SrCaAg₂P₂ in P-3m1 by DFT (PBEsol) → C44 35.05 GPa, Voigt-Reuss-Hill Poisson ratio ν_VRH 0.249, isotropic aggregate VP 4.789 km/s, transverse elastic wave velocity in the polycrystal 2.767 km/s, elastic-constant Debye temperature TD 329.8 K
Ga2AlNAs2 in I-4m2, at 5 GPa by DFT (r2SCAN) → volume change -4.601 %
Cd₃S₂Se in P-4m2 by DFT (PBEsol) (remark: without LO-TO splitting) → highest phonon wavenumber at q = 0 (without LO–TO splitting) 280 1/cm
La3Y3Bi3TeSe2 in Cm by DFT (r2SCAN) → density 7.120 g cm⁻³, mean NN distance 3.057 Å, a 7.716 Å, b-axis length 13.33 Å, c 7.681 Å, lattice angle β of the conventional cell 109.6 degrees
SrThCl₆ in R-3, strained +0.75% in shear between [11-20] and [0001] by r2SCAN+D4 → strain energy 0.064 meV atom⁻¹, stress in shear 0.086 GPa
InGa₂Si in Pmmm, cell parameters taken from InGa₂Al by DFT (PBEsol) (remark: doubtful: the k-mesh, or the interpolation on it, may be too coarse) → average DOS within approximately ±0.2 eV of the Fermi level 0.435 states/eV per atom, mean Fermi velocity ⟨vF⟩ 9.799 10⁵ m/s
aluminium selenide in Cc, -1% isotropic strain within the (001) plane by DFT (PBEsol) → strain energy 1.073 meV atom⁻¹, average in-plane stress (tensile positive) -0.727 GPa
Zr6PtZn in Pm-3 by hybrid DFT (HSE06) → heat of formation -0.35 eV per atom